Computed values

PBEsol predicts that the band of the Ge-Si stretch of SiH2 bonded to Ge and Si (mixed with the rock of SiH2 bonded to Ge and Si; rock of SiH3 bonded to Si; 2 modes per cell) at the reacting site after the step Si2H6(g) → Si2H5* + H* (at neighbouring atoms of two dimers in one row (bare Si and bare Ge)) on bare silicon (001) surface with a 2×1 reconstruction (2.4 nm² cell) (remark: the product may have lower forms) has a mean bond length ⟨r⟩ of the stretching bonds of 2.381 angstrom.

r2SCAN+rVV10 predicts that the band of the antisymmetric Si-N stretch of NH bonded to two Si (one mode per cell) at the reacting site after the step N-H* + SiMe3Cl → N-SiMe2Cl* + CH4 on β-Si₃N₄(0001) with 6.0 NH₂/nm² and 6.0 NH/nm² (1.5 nm² cell) (remark: the product may have lower forms) has a mean bond length ⟨r⟩ of the stretching bonds of 1.706 angstrom, an interatomic force constant along the bond axis, from the Cartesian Hessian of 21.3 eV/Å² and a contribution of the assigned motion to the band of 70 %.

r2SCAN+rVV10 gives the band of the O-H stretch of OH bonded to Si (3 modes per cell) at the reacting site before the step O-H* + HfBr4 → O-HfBr3* + HBr on low-cristobalite SiO₂(101) (single-silanol coverage: 4.9 nm⁻²) (1.6 nm² cell) a mean bond length ⟨r⟩ of the stretching bonds of 0.964 angstrom and an interatomic force constant along the bond axis, from the Cartesian Hessian of 48.9 eV/Å².

r2SCAN+rVV10 predicts that the band of the O-H stretch of OH bonded to Ge (2 modes per cell) at the reacting site before the step O-H* + Hf(NMe2)4 → O-Hf(NMe2)3* + HNMe2 on Ge(100)-(2×1) with coadsorbed OH and H (one pair per dimer, all OH along one edge of the dimer row) (1.3 nm² cell) has a mean bond length ⟨r⟩ of the stretching bonds of 0.965 angstrom and an interatomic force constant along the bond axis, from the Cartesian Hessian of 48.8 eV/Å².

PBEsol predicts that the band of the symmetric Si-C stretch of CH3 bonded to Si (one mode per cell) at the reacting site after the step O-H* + SiMe3(NMe2) → O-SiMe3* + HNMe2 on hydroxylated monoclinic HfO2(001), with 7.6 bridging OH per nm² (1.1 nm² cell) (remark: the product may have lower forms) has a mean bond length ⟨r⟩ of the stretching bonds of 1.872 angstrom.

r2SCAN+rVV10 predicts that the band of the Ge-H stretch of GeH bonded to Ge and two Si (one mode per cell) at the reacting site before the step Si-H* + HfCl4 → Si-HfCl3* + HCl on Si0.5Ge0.5(100)-(2×1), with one H on each dimer atom (1.2 nm² cell) (remark: one random arrangement of the alloy) has a mean bond length ⟨r⟩ of the stretching bonds of 1.540 angstrom and an interatomic force constant along the bond axis, from the Cartesian Hessian of 15.1 eV/Å².

r2SCAN+rVV10 predicts that the band of the O-H stretch of OH bonded to two Al (the lower in wavenumber of 2 such; 7 modes per cell) on hydroxyl-terminated α-Al₂O₃(0001) (15.3 μ-OH/nm²) (1.4 nm² cell) has a mean bond length ⟨r⟩ of the stretching bonds of 0.961 angstrom and an interatomic force constant along the bond axis, from the Cartesian Hessian of 49.2 eV/Å².

rev-vdW-DF2 predicts that the band of the Mo-O stretch of OH bonded to Mo and Zn (mixed with the skeletal bend at Zn bonded to four O; bend of OH bonded to three Zn; one mode per cell) at the reacting site after the step O-H* + MoO2Cl2 → O-MoO2Cl* + HCl on hydroxylated (0001) face of wurtzite-phase ZnO with bridging OH at an areal density of 5.6 nm⁻² (1.1 nm² cell) (remark: the slab has an unscreened polarization field; the product may have lower forms) has a mean bond length ⟨r⟩ of the stretching bonds of 2.055 angstrom.

r2SCAN+rVV10 gives the band of the C-Si stretch of SiH3 bonded to C (mixed with the motion of the slab's own bonds; one mode per cell) at the reacting site after the step SiH4(g) → SiH3* + H* (at two bonded surface atoms (bare Si and bare C)) on otherwise H-terminated 4H-SiC(11-20) (1.1 nm² cell) (remark: the product may have lower forms) a mean bond length ⟨r⟩ of the stretching bonds of 1.907 angstrom, an interatomic force constant along the bond axis, from the Cartesian Hessian of 10.1 eV/Å² and a contribution of the assigned motion to the band of 34 %.